Simulation summary

With r2SCAN, we obtain for ordered In₀.₅Al₀.₅Se [R3m] (remark: without LO-TO splitting) a highest Γ-point phonon frequency of 344 cm-1.